Crystal  Space group  Method  Refractive index n (λ → ∞)  Electronic contribution to the dielectric constant  n(589 nm)  Long-wavelength refractive-index anisotropy  Birefringence at a wavelength of 589 nm  Abbe's number
NaLiPtO3  P21/m  r²SCAN shifted to the HSE06 gap  2.14  4.58  2.22  0.291  0.331  18